Calculated properties

monoclinic HfO2, O_i, charge +1, spin 1/2, about C1 symmetry, nucleus: Hf with 7 O at 2.05 to 2.26 Å, 3.22 Å from the atom with the most spin
functional: r2SCAN on HSE06 geometries
Voronoi atomic spin population ρ: -0.001 electrons

β-SiC, O_C–V_Si, 3C polytype, charge 0, spin 1, about C3v symmetry, nucleus: C with 3 Si at 1.83 Å, with the most spin, mean of 3 alike
functional: r2SCAN on HSE06 geometries
Voronoi atomic spin population ρ: 0.532 electrons

Si-I, B_Si–Zn_Si, charge 0, spin 1/2, about Cs symmetry, nucleus: Si with 4 Si at 2.35 to 2.37 Å, 2.35 Å from the atom with the most spin, mean of 2 alike
functional: r2SCAN on HSE06 geometries
remark: the ground state is unsure; probably depends on the cell's size
Voronoi atomic spin population ρ: 0.031 electrons

quartz (SiO2) (space group P3221), O_i, charge +1, spin 1/2, about C1 symmetry, nucleus: Si with 4 O at 1.60 to 1.64 Å, 3.92 Å from the atom with the most spin
functional: HSE06 hybrid DFT
Voronoi atomic spin population ρ: 0.000 electrons

β-Si3N4 (space group P63/m), interstitial Ta, charge +1, spin 1, about S6 symmetry, nucleus: Ta with 6 N at 2.40 to 2.41 Å, part of the defect and with the most spin
functional: DD-PBE0 on HSE06 geometries
Voronoi atomic spin population ρ: 1.479 electrons